According to r²SCAN0, SrPbTi6O14 (Pm) (remark: doubtful: it includes the strain energy of another functional's geometry) has an energy of mixing from PbTi3O7 and SrTi3O7 in the P21/m structure of -0.973 meV/atom.